| Crystal | Space group | Functional | Result |
|---|---|---|---|
| PbGeCO | P3m1 | PBE+D3(BJ) | formation enthalpy -0.06 eV atom⁻¹ |
| Nb$_2$TiVO$_8$ | Cmm2 | GGA-PBEsol | total magnetic moment per atom 0.24 μB/atom |